Calculated properties

* cesium manganese palladium fluoride (Cs₄Mn₂PdF₁₂) in No. 141: r²SCAN+SOC m_orb(Mn) for M ∥ c -0.004 μB
* amorphous Zr2Al2O7, interstitial Ag, mean over sites: HSE (remark: this method missed its lab check; a learned potential made the glass; only 1 of 6 sites gave a value) vertical CTL (+2 → +3) vs. VBM -0.57 eV, vertical trap depth below the conduction band edge for q = +2 → +3 6.11 eV
* zinc indium aluminum oxide (ZnInAlO₄) in No. 63, Sc-for-Zn substitution (ScZn), in the growth that favours it most: r²SCAN with HSE06 band edges (remark: further charges may be stable) midgap formation energy -0.19 eV
* La2W2O9 in P-1, V on W's site, site 2i at 0.34 0.35 0.8, in the growth that favours it most: r²SCAN with HSE06 band edges formation energy (charge +1, Fermi level at VBM) 0.18 eV
* CaCoIrB2 in I-4m2, 193Ir Mössbauer spectrum: r²SCAN Mössbauer quadrupole splitting of iridium 5.39 mm/s, V_zz at the Ir nucleus 35.0 ×10²¹ V/m², EFG asymmetry (Ir) 0.00
* TiMnCo₂Ir₂In₂ in No. 115: r²SCAN+SOC m_orb(Mn) for M ∥ c 0.037 μB, m_orb(Co) for M ∥ c 0.028 μB, m_orb(Ir) for M ∥ c -0.028 μB, manganese orbital moment m_orb for S ∥ a 0.043 μB
* Sr-Ir-Sn compound SrIrSn₂ in No. 11: r²SCAN Ir quadrupolar coupling magnitude 81.4 MHz, maximum iridium nuclear quadrupole resonance (NQR) frequency 45.4 MHz
* thallium mercury bromide (Tl₄HgBr₆) in No. 128: r²SCAN+rVV10 EFG asymmetry (Tl) 0.24, V_zz at the Hg nucleus -36.0 ×10²¹ V/m², EFG asymmetry (Hg) 0.00, Hg quadrupolar coupling magnitude 337 MHz, maximum mercury nuclear quadrupole resonance (NQR) frequency 168 MHz
* Ca-Au-Zn-Ga compound Ca₂AuZn₄Ga₃ in No. 115: r²SCAN V_zz at the Au nucleus -3.50 ×10²¹ V/m², EFG asymmetry (Au) 0.00
* niobium vanadium arsenide (NbVAs₂) in No. 62: r²SCAN+SOC magnetocrystalline anisotropy constant 0.24 MJ/m³, magnetic anisotropy ΔE 0.098 meV per magnetic atom
* rhombohedral bismuth telluride (0001)/hexagonal zinc sulfide (0001)A [4H polytype] heterostructure: r²SCAN+rVV10 with HSE06 band edges valence band step from ZnS to Bi₂Te₃ 1.50 eV, conduction band step from ZnS to Bi₂Te₃ -1.86 eV
* tungsten(VI) oxytetrabromide (WOBr₄) in No. 79, S-for-Br substitution (SBr): r²SCAN+rVV10 with HSE06 band edges unpaired electron count at charge 0 1, unpaired electron count at charge -1 0.00
* iron zinc carbide (Fe₆Zn₂C) in No. 123: r²SCAN+SOC m_orb(Zn) for M ∥ c -0.002 μB, zinc orbital moment m_orb for S ∥ a -0.002 μB
* Ag₂TeSe₂S in No. 9: HSE06+SOC zero-doping Seebeck coefficient at 600 K in the third most conductive principal direction -129 μV K⁻¹
* orthorhombic CaNb₂O₄(100)/tetragonal AlGaAs₂(100) [zincblende (110)] junction: r²SCAN+rVV10 ideal work of separation 0.80 J/m^2, interfacial dipole -0.61 eV
* IrBrCl6 in C2/c, 193Ir Mössbauer spectrum: r²SCAN+rVV10 Mössbauer quadrupole splitting of iridium -2.66 mm/s, V_zz at the Ir nucleus -15.4 ×10²¹ V/m², EFG asymmetry (Ir) 0.87
* yttrium vanadate (YVO₄) in No. 141, on the r2SCAN structure: evGW0 computed minimum direct energy gap 5.46 eV [experiment: optical gap = 4.0 eV (approximate absorption edge)]
* gold indium selenide (AuInSe₂) in No. 84: r²SCAN+rVV10 V_zz at the Au nucleus -52.7 ×10²¹ V/m², EFG asymmetry (Au) 0.11, Au quadrupolar coupling magnitude 697 MHz, maximum gold nuclear quadrupole resonance (NQR) frequency 349 MHz
* Fr5AuH4 in Immm: r²SCAN+rVV10 V_zz at the Au nucleus 2.24 ×10²¹ V/m², EFG asymmetry (Au) 0.20, Au quadrupolar coupling magnitude 29.6 MHz, maximum gold nuclear quadrupole resonance (NQR) frequency 14.9 MHz
* Ca-Au-Ga compound Ca₂AuGa₇ in No. 115: r²SCAN V_zz at the Au nucleus -14.5 ×10²¹ V/m², EFG asymmetry (Au) 0.00
* double-layer LuSBr: r²SCAN+rVV10 normal stiffness per unit area 24.6 GPa/nm, interfacial shear stiffness 19.2 GPa/nm, van der Waals gap (nucleus to nucleus) 2.016 Å
* strontium erbium neptunium nitride (Sr₂ErNpN₄) in No. 10: HSE (remark: 4f levels left out) computed minimum direct energy gap 1.65 eV
* alpha-BaSn(PO₄)₂, O vacancy (VO), site 4i at 0.31 0 0.88, in the growth that favours it most: r²SCAN with HSE06 band edges (remark: further charges may be stable) formation energy (charge +2, Fermi level at VBM) -3.79 eV
* KYGeS4 in P21: r²SCAN+rVV10 and r²SCAN electron polaron effective mass 3.6 m0, polaron mass for holes 2.0 m0
* C₁₀H₈Au₂Br₆N₂ in No. 15: r²SCAN+rVV10 EFG asymmetry (N) 0.90
* Ba-Ir-Bi compound Ba₆IrBi₂ in No. 14: r²SCAN+rVV10 V_zz at the Ir nucleus 4.77 ×10²¹ V/m², EFG asymmetry (Ir) 0.88, Ir quadrupolar coupling magnitude 94.1 MHz, maximum iridium nuclear quadrupole resonance (NQR) frequency 52.8 MHz
* Ni3Mn2V(PO4)6 in P1: r²SCAN+U average Bader volume per Ni atom 8.4 Å³, average Bader volume per Mn atom 9.2 Å³, average Bader volume per V atom 6.4 Å³, average Bader volume per P atom 2.9 Å³, average Bader volume per O atom 14.7 Å³
* Fe-Co compound Fe₅Co in No. 12: r²SCAN+SOC orbital moment μ_L of Co for spins parallel to [0.14 0 1] 0.067 μB
* lanthanum yttrium nitride (La₂Y₃N₄) in No. 12: r²SCAN intraband plasma frequency 2.77 eV, √⟨v_F²⟩ 5.12 ×10⁵ m/s, ρλ 34.7 ×10⁻¹⁶ Ω m², minimum plasma frequency 2.14 eV, maximum plasma frequency 3.11 eV, ρ × λ (best axis) 26.1 ×10⁻¹⁶ Ω m²
* Mo2TeSe2S in P3m1, electrons: HSE06+SOC thermopower at 900 K for a doping level of 1e+21 cm⁻³ -17 μV K⁻¹
* Tl₂HgGeTe₄ in No. 121: r²SCAN+rVV10 √⟨u²⟩ per Cartesian component for Tl at 298 K 0.204 Å, √⟨u²⟩ per Cartesian component for Hg at 298 K 0.186 Å, √⟨u²⟩ per Cartesian component for Ge at 298 K 0.125 Å, √⟨u²⟩ per Cartesian component for Te at 298 K 0.136 Å
* Li₄NiSbO₆ in No. 5: r²SCAN+U average electron effective mass 7.00 m0